Computed values

With HSE03, we obtain for the (11-20) surface plane of Pt-Ni compound Pt3Ni (space group R-3m) (film thickness 8.2 Å) a WF of 4.8 eV.

With MS-PBEl, we obtain for Mg2Th (space group Fd-3m) a density of states within about 0.4 eV of the Fermi energy of 0.998 states/eV per atom.

Calculations on the O_i⁰ defect in Mg-In compound Mg8In (space group I4/mmm) (27-atom supercell, Mg-rich conditions) with DFT (LDA) (remark: doubtful: it includes the strain energy of another functional's geometry) yield a defect formation enthalpy ΔHf of -4.7 eV.

With MACE-MPA-0 (machine-learned potential), we obtain for CaRhNiSi2 (calcium rhodium nickel silicide) (space group I-4m2) a bulk elastic modulus of 94 GPa.

Calculations on the (110) surface of CuPtSb (space group Cmce) (9.8 Å film) with DFT-PBEsol yield an E_surf of 1.2 J m-2.

With DFT-PBEsol, we obtain for the Hf-Pd-Ag-In compound HfPdAgIn (space group F-43m) a volume per atom of 18 Å³/atom.

With hybrid DFT (HSE06), we obtain for the (11-20) surface of Co2AgCu (space group R3m) (7.8 Å film) (remark: doubtful: it includes the strain energy of another functional's geometry) an E_surf of 1.0 J m-2.

Calculations on ordered LaAl2Sn1.5Si0.5 (space group Amm2) with hybrid DFT (HSE06) yield a formation enthalpy of -0.3 eV/atom.

Calculations on the (10-10) surface plane of Sc3Pd2Al3Si (scandium palladium aluminum silicide) (space group P-62m) (film thickness 18.4 Å) with PET-MAD-S 1.6 (machine-learned potential) yield an E_surf of 1.7 J m-2.

Calculations on Hf2Ta2V3C7 (hafnium tantalum vanadium carbide) (space group R3m) with optB86b-vdW yield a density of states within about 0.4 eV of the Fermi energy of 0.381 states/eV per atom.

With PET-MAD-S 1.6 (machine-learned potential), we obtain for the Cu_Rh defect (next to 1 P) in ordered RhNiAs0.5P0.5 (space group P4mm) (on 1 of 8 sublattice sites) a substitution energy of 1.2 eV.

With EAM (force field), we obtain for the (110) surface of CoAg3Cu2 (space group C2/m) (10.3 Å film) an E_surf of 1.4 J m-2.

Calculations on the (110) surface of SrScAgSeTe2 (space group Cmcm) (8.1 Å film) with hybrid DFT (HSE06) yield an ionization potential of 5.3 eV.

Calculations on the Va_In⁰ defect (next to 5 Pd and 3 Pt) in Pt-Pd-In compound PtPd3In4 (space group R-3m) (relative to the pure elements, supercell of 32 atoms) with hybrid DFT (HSE06) (remark: doubtful: it includes the strain energy of another functional's geometry) yield a defect formation enthalpy ΔHf of 1.6 eV.

Calculations on the (1 0 0) surface plane of HfTa2Ge2 (hafnium tantalum germanide) (space group P4/mbm) (film thickness 3.5 Å) with hybrid DFT (HSE06) yield a density of states within about 0.2 eV of the Fermi energy of 0.842 states/eV per atom.

With hybrid DFT (HSE06), we obtain for the (0 1 0) surface plane of Ge5Si (space group P21/m) (H-terminated 4.0 Å slab) a calculated lowest direct bandgap of 2.773 eV and a surface energy referenced to the bulk and molecular H2 of 0.239 J m-2.

Calculations on a sheet of Co2TeO3Cl2 (space group P21/m) (1 layer) with PBEsol+DMFT yield a largest long-lived d-shell local moment in the paramagnetic state of 2.879 μ_B and an instantaneous d-shell moment (maximum over sites) of 2.902 μ_B.

With rev-vdW-DF2, we obtain for CaPt2AlGe (calcium platinum aluminum germanide) (space group P4/nmm) a density of states within about 0.4 eV of the Fermi energy of 0.542 states/eV per atom.

With hybrid DFT (HSE06), we obtain for the (11-20) surface of NaYTl2Cl6 (space group R-3) (7.5 Å film) an ionization potential of 7.3 eV.

Calculations on the Pb_Sn defect in Ba2ZrSnO6 (barium zirconium tin oxide) (space group Fm-3m) (on 1 of 4 sublattice sites) with r²SCAN+rVV10 yield a substitution energy of 3.1 eV.

With r²SCAN+D3(BJ), we obtain for the Nb_Si defect in CdI2-type silicon(IV) sulfide (space group P-3m1) (6.25% Nb-doped) a net magnetic moment of the simulation cell (spin only) of 1 μ_B and a largest local magnetic moment (spin contribution) of 0.539 μ_B.

Calculations on Sr2FePtSn6 (space group Amm2) with DFT-PBEsol yield a density of states within about 0.4 eV of the Fermi energy of 0.529 states/eV per atom and a mixing energy relative to SrFeSn3 and SrPtSn3 in the I4mm structure of -6.049 meV/atom.

With EAM (force field), we obtain for Fe6Co2PdPtNi6 (space group Fmm2) a volume per atom of 12 Å³/atom.

With hybrid DFT (HSE06), we obtain for the Y-Ru-Zn compound Y3Ru3Zn8 (space group C2/m) a density of states within about 0.4 eV of the Fermi energy of 0.462 states/eV per atom.